Calculated properties

Compound; Symmetry; Case; Theory; Remark; γ_surf [J m⁻²]
Co4Ni3B3; P6_3mc; (10-10) facet; r2SCAN meta-GGA; -; 2.42
K3TiMn2As3S; Cm; (010) facet; r2SCAN+rVV10; -; 0.49
Pd2HgPb; Fm-3m; (111) facet; r2SCAN+rVV10; -; 1.07
Ta20Os7Au3; Amm2; (001) facet; r2SCAN meta-GGA; -; 2.77
Fr2RbScF6; Fm-3m; (110) facet; r2SCAN meta-GGA; -; 0.31
ZnWN2; R3m; (0001) facet; r2SCAN meta-GGA; may be polar; 1.55
FePd6Pt; Fm-3m; (331) surface; r2SCAN meta-GGA; -; 1.81
YFeSi2; Cmcm; (170) surface; r2SCAN meta-GGA; -; 1.37
Sr2AlGeRu2O10; P2/c; (100) facet; r2SCAN meta-GGA; -; 0.99
CsVWO6; Ima2; (121) facet; r2SCAN meta-GGA; -; 0.49
Zn2Co3IrS8; P4332; (100) surface, no spin; r2SCAN meta-GGA; -; 1.01
Na2Hg3Ge2; R-3m; (10-11) facet; r2SCAN meta-GGA; may be polar; 0.35
Pd8AuAl2; C2/m; (51-1) facet; r2SCAN meta-GGA; -; 1.42
Nb7S8; P3m1; (11-21) surface; r2SCAN meta-GGA; -; 1.07
Mn2Al3; P4_132; (210) facet; r2SCAN meta-GGA; -; 1.53
CuZnGaS3; C222_1; (101) facet; r2SCAN meta-GGA; -; 0.55
PbInTiS4; Pnma; (101) facet; r2SCAN meta-GGA; -; 0.37
LiB2H7; P4_122; (113) facet; r2SCAN meta-GGA; perhaps lowered by a distortion; 0.14
Li2RuNbO6; R3; (0001) facet; r2SCAN meta-GGA; -; 1.21
zinc-blende CuCl; F-43m; (100) surface; r2SCAN meta-GGA; -; 0.11
Cs9MgAs8Cl7; P-42m; (101) facet; r2SCAN+rVV10; perhaps lowered by a distortion; 0.23
RbBaHgSb; P4/nmm; (001) facet; r2SCAN meta-GGA; -; 0.32
Y4CoPd3Sb4; P-43m; (210) facet; r2SCAN+rVV10; -; 1.43
NaCl-type vanadium monohydride; -; (210) facet; r2SCAN meta-GGA; -; 1.69